Computed values

At the MACE-MPA-0+D3(BJ) (machine-learned potential) level, AgAuGa₂O₄ (C2) shows a lowest ω_opt(Γ) (< 0 if imaginary) of 57.36 cm^-1.